Computed values

r2SCAN+D4 predicts that the (101) surface of orthorhombic GeS in Pnma has a surface formation energy of 0.24 J/m^2.
r²SCAN predicts that Mo<sub>2</sub>W<sub>2</sub>TlNa<sub>2</sub>O<sub>12</sub> in Pmma, No. 51 has a ΔE<sub>f</sub> of -2.11 eV atom⁻¹.